[GGA-PBEsol] NiPtSi2 (No. 11), Pm-type order, 50% pairs of dissimilar atoms (remark: doubtful: it includes the strain energy of another functional's geometry): total energy with respect to the Pmc21-ordered phase = -4.119 meV/atom